Simulation summary

DFT (r2SCAN) run on amorphous In-Ga-Zn-O (In:Ga:Zn = 4:1:1), In atom (neighbours O at 2.14, 2.14, 2.16, 2.22 and 2.25 Å; nearest metal In at 3.16 Å; 7.15 Å from the defect) at an O vacancy holding one H (charge 0; as H on metal; the missing O was bonded to 3 In and 1 Zn; nearest metals Zn at 1.6 Å, In at 2.1 Å, In at 2.2 Å, In at 3.6 Å and In at 3.6 Å) (remark: not checked against measurements; a learned potential made the glass; this method's Ga and In couplings were 30 to 70% too small in two measured radicals; the isotropic part lacks core polarization; this form is never the stable one in HSE06) finished: ¹¹⁵In Fermi contact hyperfine coupling = 50.2 MHz, principal value of A(¹¹⁵In) with the smallest magnitude = 48.5 MHz, second-strongest principal hyperfine coupling to the indium-115 nucleus = 49.0 MHz, principal value of A(¹¹⁵In) with the largest magnitude = 53.1 MHz
DFT (r2SCAN) run on amorphous In-Ga-Zn-O (In:Ga:Zn = 10:1:1), In atom (neighbours O at 2.09, 2.10, 2.13, 2.26 and 2.27 Å; nearest metal In at 3.23 Å; 2.27 Å from the defect) at an O vacancy (charge +1; the missing O was bonded to 3 In; nearest metals In at 2.0 Å, In at 2.2 Å, In at 2.3 Å, In at 3.1 Å and In at 3.6 Å) (remark: not checked against measurements; a learned potential made the glass; it may ionize in a larger cell; this method's Ga and In couplings were 30 to 70% too small in two measured radicals; the isotropic part lacks core polarization; this form is never the stable one in HSE06) finished: ¹¹⁵In Fermi contact hyperfine coupling = 314 MHz, principal value of A(¹¹⁵In) with the smallest magnitude = 301 MHz, second-strongest principal hyperfine coupling to the indium-115 nucleus = 302 MHz, principal value of A(¹¹⁵In) with the largest magnitude = 339 MHz